Simulation summary

At the DFT-r2SCAN level, the Hf_Ga–S_O pair in beta-Ga2O3 (space group #12) shows a charge-state transition level (+3/+1) referenced to the VBM of 0.38 eV. According to r2SCAN with HSE06 band edges, Te vacancy in Mg3TeO6 (space group R-3) (site 3b at 0 0 0.5) has a charge-state transition level (−3/−4) referenced to the VBM of 4.29 eV, a charge-state transition level (−3/−4) under the CBM of 0.81 eV, a charge-state transition level (−4/−5) referenced to the VBM of 4.75 eV and a charge-state transition level (−4/−5) under the CBM of 0.35 eV. According to DFT-r2SCAN, Mg on Si's site next to a vacancy of O in alpha-quartz SiO2 (space group P3221) has a charge-state transition level (+1/0) referenced to the VBM of 0.73 eV, a charge-state transition level (0/−1) referenced to the VBM of 3.99 eV and a charge-state transition level (−1/−2) referenced to the VBM of 4.48 eV. According to r2SCAN+rVV10 with HSE06 band edges, interstitial H in Ca2AuSb (space group Fm-3m) has a charge-state transition level (+1/−1) referenced to the VBM of 0.12 eV and a charge-state transition level (+1/−1) under the CBM of 0.23 eV. According to r2SCAN+rVV10 with HSE06 band edges, N on Se's site in BiSiSe3 (space group R-3) has a charge-state transition level (0/−1) referenced to the VBM of 0.02 eV and a charge-state transition level (0/−1) under the CBM of 1.28 eV. According to DD-RSH-CAM, the Ca_Cs defect in CsNO2 (space group #152) has a charge-state transition level (+1/0) referenced to the VBM of 5.78 eV and a charge-state transition level (+1/0) under the CBM of 1.92 eV. According to DD-RSH-CAM, the Pb_Si defect in β-Si3N4 has a charge-state transition level (0/−2) referenced to the VBM of 4.09 eV, a charge-state transition level (0/−2) under the CBM of 2.83 eV, a charge-state transition level (−2/−4) referenced to the VBM of 6.62 eV and a charge-state transition level (−2/−4) under the CBM of 0.29 eV. According to r2SCAN with HSE06 band edges, the Li_i defect in hexagonal tungsten bronze-type AlF3 has a charge-state transition level (+1/0) referenced to the VBM of 9.36 eV and a charge-state transition level (+1/0) under the CBM of 0.90 eV. At the r2SCAN with HSE06 band edges level, Cl on O's site in BaSr3O4 (space group Cmmm) (site 4i at 0 0.26 0) shows a charge-state transition level (+1/0) referenced to the VBM of 4.16 eV and a charge-state transition level (+1/0) under the CBM of 0.01 eV. According to r2SCAN with HSE06 band edges, the C_As defect in ZnAs (space group #61) has a charge-state transition level (0/−1) referenced to the VBM of 0.01 eV and a charge-state transition level (0/−1) under the CBM of 0.90 eV. At the DD-RSH-CAM level, the Va_O defect in Ra2B5O9I (space group #34) (site 4c at 0.23 0.3 0.05) (remark: further charges may be stable) shows a charge-state transition level (+2/0) referenced to the VBM of 4.41 eV and a charge-state transition level (+2/0) under the CBM of 2.43 eV. According to r2SCAN with HSE06 band edges, the H_i defect in Bi2PdRuHf2 (space group #122) has a charge-state transition level (+1/0) referenced to the VBM of 0.55 eV and a charge-state transition level (+1/0) under the CBM of 0.00 eV. At the DFT-HSE06 level, the Nb_Sn–Va_Sn pair in tetragonal rutile SnO2 (remark: Nb_Sn–v_Sn can rearrange into a lower defect) shows a charge-state transition level (−2/−3) referenced to the VBM of 2.20 eV and a charge-state transition level (−2/−3) under the CBM of 0.64 eV. At the r2SCAN+rVV10 with HSE06 band edges level, Cd on Te's site in MgCd4Te5 (space group R3m) (site 3a at 0 0 0.75) (remark: further charges may be stable) shows a charge-state transition level (+2/0) referenced to the VBM of 0.83 eV, a charge-state transition level (+2/0) under the CBM of 0.95 eV, a charge-state transition level (0/−1) referenced to the VBM of 1.64 eV and a charge-state transition level (0/−1) under the CBM of 0.14 eV. At the DFT-HSE06 level, C on As's site in Al8SbAs7 (space group F-43m) (site 24g at 0.5 0.25 0.25) shows a charge-state transition level (0/−1) referenced to the VBM of 0.08 eV and a charge-state transition level (0/−1) under the CBM of 1.61 eV. According to DFT-HSE06, the Mg_Ga defect in BaGaBO3F2 (space group #176) (remark: further charges may be stable) has a charge-state transition level (0/−1) referenced to the VBM of 1.17 eV and a charge-state transition level (0/−1) under the CBM of 6.04 eV.